DFT results

## MoPt2-type Ni2V, (001)-plane biaxial strain: -2.4%
DFT (r2SCAN) results
lowest optical phonon at the zone centre (negative if imaginary): 204.7 cm⁻¹

## ordered Sc0.25Al0.75N (space group P3m1, No. 156), (0001)-plane biaxial strain: -1%
DD-RSH-CAM results
calculated band gap: 4.98 eV

## 3R-niobium diselenide, -1.5% strain along [11-20], no Poisson relaxation
GFN1-xTB (tight binding) results
remark: doubtful: it relaxed to a cell whose proportions differ from the given one's by over 8%
density of states within about 0.2 eV of the Fermi level: 1.462 states/eV per atom
mean Fermi velocity: 1.288 10⁵ m/s
energy relative to the unstrained cell: 0.709 meV/atom
uniaxial stress, positive in tension: -1.129 GPa

## Au2H2SSe (space group Cm, No. 8)
GW (G0W0 from PBEsol) results
calculated band gap: 2.58 eV

## Au2BaSe4Si (space group I222, No. 23)
DFT-PBEsol results
elastic Debye temperature: 133.4 K

## TlYTe2 (space group R3m)
vdW-DF3-opt1 results
electron effective mass: 0.40 electron masses

## CHfV2 (space group Cmmm, No. 65)
DFT-PBEsol results
remark: without LO-TO splitting
highest zone-center phonon: 717 cm⁻¹

## AuHf2Mo (space group Fm-3m, No. 225)
DFT (r2SCAN) results
calculated band gap: 0.00 eV